Calculated properties

Compound & System & Method & Remark & Result \\
\hline
amorphous-phase In$_2$O$_3$ & In atom (bonded to 5 O; to 6 O without the defect; 2.36 Å from the defect) at an O vacancy holding one H (charge +1; as H on metal; the missing O was bonded to 4 In; nearest metals In at 2.1 Å, In at 2.1 Å, In at 2.4 Å, In at 2.5 Å and In at 3.5 Å) & DFT (r2SCAN) & such values missed their lab check, which had only other elements; a learned potential made the glass; the sign means little, as η is near 1 & ¹¹⁵In nuclear quadrupole coupling constant (C_Q) 124 MHz; quadrupolar asymmetry 0.94 \\
amorphous In-Ga-Zn-O (In:Ga:Zn = 3:1:1) & In atom (bonded to 6 O at 2.11 to 2.30 Å), quenched structure 5, no defects & DFT (r2SCAN) & such values missed their lab check, which had only other elements; a learned potential made the glass & ¹¹⁵In nuclear quadrupole coupling constant (C_Q) 163 MHz; quadrupolar asymmetry 0.63 \\
a-In-Zn-O (cation ratio In:Zn = 2:1) & In atom (bonded to 6 O; 3.83 Å from the defect) at interstitial H (charge -1; as a hydroxyl; nearest metals Zn at 2.1 Å, Zn at 2.4 Å, In at 2.7 Å, In at 2.8 Å and In at 2.9 Å) & LAK on r2SCAN geometries & such values missed their lab check, which had only other elements; a learned potential made the glass; it may ionize in a larger cell; metals trap two of the electrons, and in HSE06 such forms are almost never as stable as charge +1 & ¹¹⁵In nuclear quadrupole coupling constant (C_Q) 123 MHz \\
a-In-Ga-O (cation ratio In:Ga = 2:1) & In atom (bonded to 6 O; 2.93 Å from the defect) at interstitial H (charge +1; as a hydroxyl; nearest metals In at 2.5 Å, Ga at 2.6 Å, In at 2.6 Å, Ga at 2.8 Å and In at 2.8 Å) & DFT (r2SCAN) & such values missed their lab check, which had only other elements; a learned potential made the glass & ¹¹⁵In nuclear quadrupole coupling constant (C_Q) 136 MHz; quadrupolar asymmetry 0.50 \\
amorphous In-Ga-Zn-O (In:Ga:Zn = 4:1:1) & In atom (bonded to 5 O and 1 H; to 5 O without the defect; 1.99 Å from the defect) at an O vacancy with one H 3.5 Å away (charge -1; as H on metal; the missing O was bonded to 2 In and 1 Ga; the metals nearest to the vacant site are In at 1.7 Å, In at 1.8 Å, In at 2.1 Å, In at 3.0 Å and In at 3.6 Å) & LAK on r2SCAN geometries & such values missed their lab check, which had only other elements; a learned potential made the glass; it may ionize in a larger cell; metals trap two of the electrons, and in HSE06 such forms are almost never as stable as charge +1 & ¹¹⁵In nuclear quadrupole coupling constant (C_Q) -138 MHz \\